When a near-interface O dangling bond bonded to two Hf for a-HfO<sub>2</sub> on 1L-MoS<sub>2</sub> (1.2 angstroms inside the HfO<sub>2</sub> (amorphous) from interface 1) is calculated with HSE06+D3(BJ) (remark: one site in one model; a metastable level; this method missed its lab check), the trap energy above the valence band of 1L MoS<sub>2</sub>, +1/0 transition is 0.52 eV.